DFT results

Q: What does r2SCAN give for C5Nb2Ta4 (C2/m)?
A: The lattice parameter a is 5.458 angstrom, the b is 9.445 angstrom, the lattice constant c is 5.451 angstrom, the mass per unit volume is 12.16 g cm⁻³, the mean NN distance is 2.147 angstrom and the interaxial angle β in the conventional cell is 109.5 deg.